{"compound": "HgPtF6", "space_group": "R-3m", "method": "r2SCAN", "formation energy [eV atom⁻¹]": -1.5}
{"compound": "HgAu2Se2", "space_group": "C2/c", "method": "r2SCAN+rVV10", "total magnetic moment per atom [μ_B/atom]": 0.0}
{"compound": "BiOsO4", "space_group": "Cmcm", "method": "r2SCAN", "formation energy [eV atom⁻¹]": -1.2}
{"compound": "sodium orthophosphate", "space_group": "P-43m", "method": "HSE06", "calculated minimum direct band gap [eV]": 5.41}
{"compound": "Li2Sb2O5", "space_group": "C2", "method": "the learned potential PET-MAD, at its own relaxed structure and not DFT's", "relaxed volume (MLIP only) [A^3/atom]": 12.77, "formation energy from geometry optimization with a machine learning interatomic potential alone [eV atom⁻¹]": -1.696, "E_hull (ML potential only, no DFT relaxation) [meV/atom]": 103}
{"compound": "CsNaO2", "space_group": "Pmmn", "method": "r2SCAN", "total magnetic moment per atom [μ_B/atom]": 0.0}
{"compound": "Ba3Er2O6", "space_group": "Cmce", "method": "r2SCAN", "remark": "4f moments left out", "total magnetic moment per atom [μ_B/atom]": 0.0}
{"compound": "CdSb2", "space_group": "I4_122", "method": "r2SCAN+rVV10", "mass per unit volume [g/cm^3]": 6.27, "decomposition energy ΔEd (compound minus competing phases) [meV/atom]": 20, "cohesive energy of the solid [eV atom⁻¹]": 2.34}
{"compound": "Rb3LiPb4", "space_group": "Cmcm", "method": "PBE", "formation energy [eV atom⁻¹]": -0.2}
{"compound": "Cs2PtHg", "space_group": "Fm-3m", "method": "r2SCAN+rVV10", "average volume per atom [A^3/atom]": 35}
{"compound": "RbZn3As3", "space_group": "Pm-3n", "method": "r2SCAN+rVV10", "mass per unit volume [g/cm^3]": 5.06, "decomposition energy ΔEd (compound minus competing phases) [meV/atom]": 75, "cohesive energy of the solid [eV atom⁻¹]": 2.47, "total DOS at the Fermi energy [per eV per atom]": 0.49}
{"compound": "molybdenum(IV) bromide", "space_group": "P2/c", "method": "r2SCAN+rVV10", "remark": "the magnetic order is undecided", "maximum atomic magnetic moment μ_max [μ_B]": 1.42, "spontaneous magnetization [T]": 0.16, "magnitude of the spin polarisation P at the Fermi energy [%]": 100, "energy of the lowest non-ferromagnetic order relative to the ferromagnetic state [meV per magnetic atom]": 1.9}
{"compound": "Nb2CoB2", "space_group": "P4/mbm", "method": "r2SCAN", "formation energy [eV atom⁻¹]": -0.7}
{"compound": "Rb2CaCrF6", "space_group": "I4_1md", "method": "r2SCAN+U", "total magnetic moment per atom [μ_B/atom]": 0.4}
{"compound": "Rb6(O2)Br4", "space_group": "C2/c", "method": "r2SCAN+rVV10", "total magnetic moment per atom [μ_B/atom]": 0.0}
{"compound": "RaIBr", "space_group": "P4/nmm", "method": "r2SCAN+rVV10", "mass per unit volume [g/cm^3]": 5.94, "decomposition energy ΔEd (compound minus competing phases) [meV/atom]": 33, "cohesive energy of the solid [eV atom⁻¹]": 3.84}